compound	space group	theory	result
LiNiPaO4	Imma	r2SCAN+U shifted to the HSE06 gap	direct absorption edge (α = 1 μm⁻¹) 4.81 eV; calculated absorption onset energy minus bandgap 0.21 eV; direct absorption edge (α = 10 μm⁻¹) 5.32 eV; linear absorption coefficient (direct transitions, 589 nm) 0.00 per μm; theoretical maximum power conversion efficiency of a 0.5 μm thick solar cell from direct absorption 0.0 %
CoGaIrTi	F-43m	r2SCAN	imaginary part of the dielectric constant due to interband transitions at 0.5 eV 33; imaginary part of the dielectric constant due to interband transitions at 0.75 eV 25; imaginary part of the dielectric constant due to interband transitions at 1 eV 12; imaginary part of the dielectric constant due to interband transitions at 1.25 eV 11; imaginary part of the dielectric constant due to interband transitions at 1.5 eV 15; imaginary part of the dielectric constant due to interband transitions at 2 eV 14
Al₈CeCu₄	I4/mmm	r2SCAN	cell volume per atom 15.3 Å^3/atom
Ga₂MnPd₃	P4/mmm	r2SCAN	average Bader volume of Mn 11.9 Å3; average Bader volume of Pd 17.4 Å3; average Bader volume of Ga 11.9 Å3
Ca₂Cl₃O₂	C2/m	r2SCAN	energy above the ground-state hull 71 meV/atom; cohesion energy 4.14 eV/atom; crystallographic density D_x 2.35 g/cc
AlZnZr₄	I422	r2SCAN	worst-axis ρ_0λ 31.6 ×10⁻¹⁶ Ω m²
Ba₈Ga₂Pd	C2/m	r2SCAN+rVV10	average Bader volume of Ba 47.7 Å3; average Bader volume of Pd 42.5 Å3; average Bader volume of Ga 55.6 Å3
K₄S₈Tb₃Y	R-3m	r2SCAN+rVV10	effective hole mass parallel to the ab plane 0.62 m_0; effective hole mass along the crystallographic c axis 3.6 m_0
La₄ScZn₅	P4/mmm	r2SCAN	g(E_F) 0.98 per eV per atom
La₂O₆RuZn	R-3	r2SCAN	average Bader volume of La 17.6 Å3; average Bader volume of Zn 8.1 Å3; average Bader volume of Ru 10.3 Å3; average Bader volume of O 11.7 Å3
Se	Cc	r2SCAN+rVV10 shifted to the HSE06 gap	calculated absorption onset energy minus bandgap 0.24 eV; direct absorption edge (α = 10 μm⁻¹) 2.48 eV; linear absorption coefficient (direct transitions, 589 nm) 0.00 per μm; theoretical maximum power conversion efficiency of a 0.5 μm thick solar cell from direct absorption 12.8 %
Cl₆InK₂Pu	P2₁/c	r2SCAN+U	E_form -2.07 eV/atom
AgWCl6	P-1	r2SCAN+U+rVV10	effective density of states at the valence band edge at room temperature 2.7e+19 per cm³; VB1–VB2 splitting in the spin channel of the VBM 0.99 eV; energy offset to the valence-band maximum of the other spin channel 0.62 eV
As₃La₂PtRh₄	P-4m2	r2SCAN	bare plasma frequency ω_pl 3.41 eV; rms electron group velocity at E_F 4.41 ×10⁵ m/s; ρλ 19.4 ×10⁻¹⁶ Ω m²; lowest free-carrier plasma energy 2.59 eV; plasma frequency along the direction where it is highest 3.75 eV; ρλ along the most favorable axis 16.2 ×10⁻¹⁶ Ω m²
Li₄NiO₆Rh	C2	r2SCAN+U	cell volume per atom 8.4 Å^3/atom
CuMg₂Zn₃	R-3m	r2SCAN	color coordinate L* 89; redness (a*) 2; CIELAB b* -2; C* (CIELAB color) 2